Computed values

Formula & Space group & System & Theory & Remark & Surface energy σ [J/m²] \\
\hline
LaRhGe$_3$(100) surface & I4mm & 8.9 Å film & revPBE & doubtful: it includes the strain energy of another functional's geometry & 0.82 \\
RbFeS2 & C2/c & (001) surface, 4.8 Å film & PET-OMat-S (machine-learned potential) & - & 0.38 \\